## orthorhombic TiTaMn6 (space group Pmm2, orthorhombic)
r2SCAN meta-GGA results
G: 68 GPa
modulus of elasticity in tension: 164 GPa

## NbMnSb (space group F-43m)
r2SCAN meta-GGA results
G: 70 GPa
modulus of elasticity in tension: 173 GPa

## tetragonal Mn4IrPd3 (space group P4mm, tetragonal)
r2SCAN meta-GGA results
G: 70 GPa
modulus of elasticity in tension: 181 GPa

## triclinic Y4TiF16 (space group P-1, triclinic)
r2SCAN+rVV10 results
G: 24.5 GPa
modulus of elasticity in tension: 61.9 GPa

## cubic LuIrBe4 (space group F-43m, cubic)
r2SCAN meta-GGA results
G: 88.1 GPa
modulus of elasticity in tension: 223 GPa

## monoclinic Zr4RuSi4 (space group C2/m, monoclinic)
r2SCAN meta-GGA results
G: 102 GPa
modulus of elasticity in tension: 253 GPa

## Mg2Rh5ZnB2 (space group P4/mbm)
r2SCAN meta-GGA results
G: 93 GPa
modulus of elasticity in tension: 240 GPa

## Ti3Mo2C3N2 (space group R-3m)
r2SCAN meta-GGA results
G: 179 GPa
modulus of elasticity in tension: 450 GPa

## orthorhombic NbMnAs (space group Pnma, orthorhombic)
r2SCAN meta-GGA results
G: 82 GPa
modulus of elasticity in tension: 209 GPa

## monoclinic Te2Br (space group C2/m, monoclinic)
r2SCAN+rVV10 results
G: 9 GPa
modulus of elasticity in tension: 24 GPa

## NiPd6Se4 (space group P21212)
r2SCAN meta-GGA results
G: 27 GPa
modulus of elasticity in tension: 75 GPa

## monoclinic CrS (space group P21/c, monoclinic)
r2SCAN meta-GGA results
G: 38 GPa
modulus of elasticity in tension: 98 GPa